First-principles data

At the SevenNet-l3i5 (machine-learned potential) level, iodine-site tellurium (TeI) in Cs2FI (space group P4/mbm, no. 127) (1 out of 8) shows a substitution energy of 1.95 eV.